Simulation summary

We ran r2SCAN+rVV10 on a Sn atom (in Cl3H2HfO3Sn; bonded to 3 O, and to 2 O of the surface) of the adsorbed product of the step Sn-O-H* + HfCl4 → Sn-O-HfCl3* + HCl (earlier: SnCl4 binds at O-H and loses Cl as HCl, then H2O replaces the grafted group's Cl with OH, releasing HCl (three times)) on α-cristobalite SiO2(101) with 4.9 single silanols per nm² (coverage 0.61 per nm²) (remark: the product may have lower forms) and found that its shortest Sn–O bond is 1.95 Å, its max. Sn-O bond distance is 2.08 Å, its shortest Sn–O bond length to the surface is 1.93 Å, its longest Sn–O bond length to the surface is 2.26 Å and its z − z(top heavy atom of the adsorbate-free surface) is 1.0 Å.